1. Na3Sr (space group Immm): DFT (r2SCAN) cell volume per atom 43.2 Å³/atom
2. Ca2Ag (space group C2/m): DFT (r2SCAN) cell volume per atom 32.0 Å³/atom
3. Ag2Ga2Sn (space group C2/m): DFT (r2SCAN) cell volume per atom 19.5 Å³/atom
4. SrPtSb (space group P-6m2): r²SCAN+rVV10 cell volume per atom 26.5 Å³/atom
5. Ca6MgIn (space group I4/mmm): DFT (r2SCAN) cell volume per atom 36.1 Å³/atom
6. K2AuInI6 (space group R3): r²SCAN+rVV10 cell volume per atom 39.1 Å³/atom
7. Sc4PdGaAl2 (space group R-3m): DFT (r2SCAN) cell volume per atom 18.9 Å³/atom
8. Cs2MnCr3F12 (space group R-3m): r²SCAN+U cell volume per atom 16.1 Å³/atom
9. Mg2Pd5GeSi2 (space group P4/mbm): DFT (r2SCAN) cell volume per atom 15.7 Å³/atom
10. Ca3Ag4 (space group R-3): DFT (r2SCAN) cell volume per atom 24.3 Å³/atom
11. NaLa3SiS7 (space group P63): DFT (r2SCAN) cell volume per atom 23.0 Å³/atom
12. CaAg2ZnGa (space group Imm2): DFT (r2SCAN) cell volume per atom 20.4 Å³/atom